Computed values

a Pd adatom on Rh(100) was studied in transition-state theory on RPBE with r2SCAN+rVV10's prefactor (remark: the same calculation in r2SCAN+rVV10 missed its lab check on barriers), where its rate per path of hopping in the easiest direction (25 °C) equals 17 s⁻¹, its rate per path of hopping in the easiest direction (100 °C) equals 3000 s⁻¹, its rate per path of hopping in the easiest direction (250 °C) equals 1.1e+06 s⁻¹ and its rate per path of hopping in the easiest direction (400 °C) equals 3e+07 s⁻¹. Within transition-state theory on PBEsol with r2SCAN+rVV10's prefactor, an individual molybdenum adatom on a two-monolayer pseudomorphic ruthenium film on Pt(111) (remark: not checked against measurements; the added element's arrangement is assumed) is found to have a rate per path of hopping in the easiest direction (25 °C) of 59 s⁻¹, a rate per path of hopping in the easiest direction (100 °C) of 8800 s⁻¹, a rate per path of hopping in the easiest direction (250 °C) of 2.6e+06 s⁻¹ and a rate per path of hopping in the easiest direction (400 °C) of 6.1e+07 s⁻¹. a single adatom of Co on Cu(100) with one quarter of its top-layer sites taken by Zn was studied in transition-state theory on RPBE with r2SCAN+rVV10's prefactor (remark: not checked against measurements; the added element's arrangement is assumed), where its rate per path of hopping in the easiest direction (25 °C) equals 190 s⁻¹, its rate per path of hopping in the easiest direction (100 °C) equals 22000 s⁻¹, its rate per path of hopping in the easiest direction (250 °C) equals 5e+06 s⁻¹ and its rate per path of hopping in the easiest direction (400 °C) equals 1e+08 s⁻¹.